Calculated properties

Formula	Symmetry	System	Theory	Calculated energy band gap [eV]
Ag3SnP7 (silver tin phosphide)	P2_1/m	under biaxial strain of +1% in the (001) plane	HSE06@PBE	1.19